A neutral interstitial C atom in B20 cobalt monosilicide (P213, No. 198) (calculated in a cell of 32 atoms) was studied in DFT (PBEsol), where its calculated electronic gap between occupied and empty levels equals 0.000 eV.